DFT results

Formula	Space group	Theory	Remark	net magnetic moment μ [Bohr magnetons per atom]
orthorhombic MgSn$_2$O$_3$	Cmcm, #63	HSE06+D3	-	0.0
Hg<sub>2</sub>Ge<sub>2</sub>AsP<sub>3</sub>	C2	DFT-HSE06	-	0.0
tetragonal Zr$_2$MoSi$_2$	P4/mbm, #127	DFT-r2SCAN	-	0.0
SrSc2Te4	Pnma	r²SCAN+rVV10	-	0.0
trigonal In$_2$Ga$_4$O$_9$	P$\bar{3}$c1, #165	DFT-HSE06	-	0.0
Nb5W3	R-3m	DFT-r2SCAN	-	0.0
triclinic K$_4$ZnW$_3$O$_{12}$	P$\bar{1}$, #2	DFT-r2SCAN	-	0.0
tetragonal Ti$_3$Ge	I$\bar{4}$, #82	DFT-r2SCAN	the magnetic order is undecided	0.0
monoclinic SrLaNiRuO$_6$	Pc, #7	r²SCAN+U	-	0.0
LuCuO3	Pnma	r²SCAN+U	-	0.0
orthorhombic Sr$_3$ReN$_4$	Fmm2, #42	DFT-r2SCAN	-	0.0
Ca3Al2O6	R-3m	r²SCAN+rVV10	-	0.0